{"compound": "enargite-type Cu3SbS4", "system": "point defect Zr(Cu) (site 2 of 2), 1 in 12", "method": "r2SCAN+SOC", "density of states within about 0.4 eV of the Fermi energy [states/eV per atom]": 0.392}
{"compound": "Mg3TiRh4", "space_group": "P4/mmm", "system": "neutral Rh vacancy, 32-atom cell", "method": "r2SCAN", "density of states within about 0.4 eV of the Fermi energy [states/eV per atom]": 0.383}
{"compound": "PtPd3Al3Ge", "space_group": "R3, rhombohedral", "method": "HISS", "density of states within about 0.4 eV of the Fermi energy [states/eV per atom]": 0.205}
{"compound": "Y6RhIn2", "space_group": "P-62m, hexagonal", "method": "PBEsol", "density of states within about 0.4 eV of the Fermi energy [states/eV per atom]": 1.322}